Calculated properties

gaseous InF(OH), name: fluoro(hydroxo)indium by ωB97M-V//ωB97X-D3(BJ) -> In 5s character of the vertically ionized orbital 50 %, O 2p character of the vertically ionized orbital 19 %, In 5p character of the vertically ionized orbital 14 %, F 2p character of the vertically ionized orbital 10 %, portion of the vertically ionised orbital falling outside the shells occupied in the free atoms 6 %, root-mean-square radius of the orbital emptied on vertical ionisation 1.8 angstrom
NH3/a-Al2O3 (7.2 F nm⁻²), not dissociated, surface concentration 0.90E14 cm-2 by r2SCAN+rVV10 (remark: not checked against measurements; one small patch, and a learned potential made the glass; the surface is metastable, as it has a lower form; a bond of the surface opens) -> E_slab+ads − E_slab − E_ads,free -1.74 eV
La2O3 (P-3m1), A-type structure, in tension along [0001], other stresses relaxed by RPBE (remark: the same calculation in r2SCAN missed its lab check) -> theoretical tensile strength, taken at the first true-stress peak 7.17 GPa
COH* → OH* + C* on Ni/Si-terminated NiSi(111) by r2SCAN+rVV10//rev-vdW-DF2 (remark: not checked against measurements; the surface itself rearranges) -> reaction energy for separately adsorbed reactants and products -1.80 eV
silicon-doped ZrO2, monoclinic P21/c polymorph, 6.25% cation-site doping, on a (001) polar-phase template at -3% epitaxial strain, in its own energetically favored orientation, one Zr30Si2O64 quasirandom configuration by r2SCAN+rVV10 (remark: not checked against measurements) -> ⟨ε^S⟩, static relative permittivity 18.9, ε⊥ at constant strain (long axis ∥ film normal, twofold axis in the film plane) 16.0, average high-frequency dielectric constant ε∞ 4.80, smallest principal component of the clamped static dielectric tensor 15.6, second-largest principal static permittivity at constant strain 19.9, largest eigenvalue of the static dielectric tensor at fixed strain 21.1
bare monoclinic HfO2(-111), surface Hf atom (bonded to 6 O, and to Cl of the adsorbate; 1.3 Å below the adsorbate-free surface's top heavy atom; one of 2 alike) beside reacted Cl2 (split into Cl (on O) and Cl (on Hf)), coverage 0.76 per nm² by r2SCAN on r2SCAN+rVV10 geometries (remark: other products may be lower) -> net Bader charge of the hafnium atom in the ground state 2.62 e, Bader charge on Hf in the core-hole state, including the charge of the hole 2.74 e, max–min spread in initial-state Hf 4f7/2 chemical shifts among like atoms 0.23 eV
diamond cubic Si (Fd-3m), In on Si's site next to interstitial C, charge 0, spin 1/2, about Cs symmetry, nucleus: In with 5 Si at 2.54 to 3.02 Å, part of the defect, 3.92 Å from the atom with the most spin by HSE06 (remark: sensitive to the k-mesh; rough, as it's sensitive to the k-mesh; the isotropic part lacks core polarization) -> ¹¹⁵In HFC tensor principal value closest to zero -1.63 MHz, A(¹¹⁵In) principal value (second largest in magnitude) -3.38 MHz, largest-magnitude principal value of the ¹¹⁵In hyperfine tensor -4.10 MHz
amorphous phase of In-Ga-Zn-O with 1:1:4 cation stoichiometry, 11 O atoms (those within 4 Å of the defect) at an O vacancy (charge +2; the missing O was bonded to 2 In and 2 Zn; nearest metals Zn at 2.4 Å, In at 2.4 Å, In at 2.4 Å, Zn at 2.9 Å and Zn at 3.4 Å) by r2SCAN (remark: not checked against measurements; a learned potential made the glass; without the cell's charged background, about 0.2 eV higher per unit of positive charge) -> average initial-state O 1s core-level binding energy shift relative to the same atoms in the defect-free structure 0.29 eV
an O vacancy near the interface of Hf0.5Zr0.5O2/SiO2 on Si(001), 2.3 Å into the amorphous SiO2 from interface 3, the second interface of SiO2 with Hf0.5Zr0.5O2, at a site bonded to 2 Si, Fermi level at the VBM of Si, against O2 molecules by HSE06 (remark: one site in one model; not converged with the cell's size; not checked against measurements) -> formation energy, charge state +1 6.66 eV
solid Ni(tmeda)(C8H4F3O2S)2 (C8H4F3O2S has SMILES O=C(C=C([O-])C(F)(F)F)c1cccs1), molecular solid, space group: P21/c, formula units per primitive cell: 4 by r2SCAN-D4//rev-vdW-DF2 (remark: the same calculation in rev-vdW-DF2 missed its lab check on differences between like compounds) -> ΔE_sub (static, no vibrations) 150.9 kJ/mol, heat of sublimation at 298 K (approximated as static energy − 2RT) 145.9 kJ/mol, D4 dispersion correction to the static sublimation energy 93.6 kJ/mol
vacuum-separated Hf0.5Zr0.5O2 (111) slab containing 5 cation layers and constructed from the monoclinic structure (space group P21/c), Hf and Zr ordered on alternate planes, bare 1×2 slab by r2SCAN on r2SCAN+rVV10 geometries (remark: not checked against measurements) -> surface energy γ (mean of both faces) 1.4 J m-2, E_rel (reference: bulk monoclinic P21/c) 431.1 meV per cation, absolute vacuum-level difference between the two surfaces 0.01 eV
CCHCO* on Ru(10-15) by optB88-vdW//rev-vdW-DF2 (remark: the same calculation in rev-vdW-DF2 missed its lab check) -> energy of formation from CH4(g), H2O(g) and H2(g) 3.02 eV